First-principles data

[r²SCAN+D4+SOC] Ba5Al5Si in P-6m2, neutral Ba vacancy (16-fold site), 44-atom cell: density of states within about 0.4 eV of the Fermi level = 0.509 states/eV per atom
[BEEF-vdW] orthorhombic silver copper tin antimonide Ag11CuSn3Sb in Pmm2, neutral point defect Ag_i, 32-atom cell: density of states within about 0.4 eV of the Fermi level = 0.255 states/eV per atom
[SevenNet-0 (machine-learned potential)] monoclinic ordered Sn0.5Ge0.5Te in C2, neutral point defect Ge_Sn (site 3 of 3), 36-atom cell, from the pure elements: formation energy = 0.4 eV
[r2SCAN] TiAl2 in Pmmn, (010) surface, 7.5 Å film: calculated band gap = 0.0 eV
[SevenNet-0 (machine-learned potential)] cubic ZrTiFe4Zn40 intermetallic in F-43m: formation energy = -0.1 eV/atom
[r2SCAN] tetragonal iron copper selenide FeCu4Se4 in I-42m: calculated band gap = 0.0 eV
[r²SCAN-L] hexagonal Nb2RhAl3 intermetallic in P6_3/mmc, neutral point defect Va_Rh, 36-atom cell: density of states within about 0.4 eV of the Fermi level = 0.637 states/eV per atom
[PBEsol] trigonal titanium niobium tungsten nitride Ti3Nb2W2N7 in P3m1: density of states within about 0.4 eV of the Fermi level = 0.376 states/eV per atom, shear modulus (Hill average) = 217.3 GPa, Young's modulus (Hill average) = 533.6 GPa, elastic constant C11 = 608.3 GPa, elastic constant C12 = 211.1 GPa, elastic constant C13 = 134.5 GPa
[r2SCAN] monoclinic RuAsSe in P2_1, (001) surface, 8.5 Å film: work function = 5.0 eV
[PBEsol] tetragonal La2YNi intermetallic in P4mm, (110) surface, 4.9 Å film (remark: doubtful): density of states within about 0.2 eV of the Fermi level = 1.108 states/eV per atom
[r²SCAN+rVV10] NaPrS2 in R-3m, (11-20) surface, 4.1 Å film: magnetic moment = 0.5 μB/atom
[AM05] orthorhombic Li3ClI2 in Imm2, neutral point defect Ar_i, 30-atom cell, from the pure elements (remark: doubtful: it includes the strain energy of another functional's geometry): formation energy = 1.1 eV
[r²SCAN+SOC] rhombohedral V4W intermetallic in R-3m, (10-11) surface, 10.6 Å film: work function = 3.8 eV
[vdW-DF-C09] hexagonal CoPdNi2 intermetallic in P-6m2, (11-20) surface, 3.8 Å film: magnetic moment = 0.9 μB/atom
[HSE06+D3] InGa2Te2Se in Cm: calculated band gap = 1.6 eV
[r2SCAN] AuGaS2 in R-3m, Br substituting for S, 12.5% Br: lattice constant a = 3.637 Å, lattice constant c = 21.56 Å, mean distance from the doped site to its 4 nearest neighbours = 2.738 Å, change in volume per atom = 2.211 %
[r2SCAN] CsCl-type GdCu, (110) surface, 7.3 Å film: surface energy = 1.1 J/m2
[rev-vdW-DF2] hexagonal V4InC2As in P-6m2, (11-20) surface, 7.6 Å film: work function = 4.3 eV
[HSE06] Sc6Au5Ag in Cmmm, (010) surface, 14.3 Å film: density of states within about 0.2 eV of the Fermi level = 0.637 states/eV per atom
[PBEsol] rhombohedral scandium indium sulfide Sc2InS in R-3m, (11-20) surface, 7.1 Å film: work function = 3.2 eV
[r²SCAN+rVV10] perovskite NaCoF3, (100) surface, 11.2 Å film (remark: not the ground state; doubtful: it includes the strain energy of another functional's geometry): surface energy = 0.8 J/m2
[r2SCAN] Zr2CuAu3 in P4mm: density of states within about 0.4 eV of the Fermi level = 0.502 states/eV per atom
[SevenNet-l3i5 (machine-learned potential)] triclinic H2CuSeO5 in P-1, point defect S_O (site 5 of 5), 1 in 20: substitution energy = 1.7 eV
[r²SCAN+rVV10] CrBO4 in I-4, (100) surface, 4.6 Å film: largest spin moment on one atom = 1.057 μB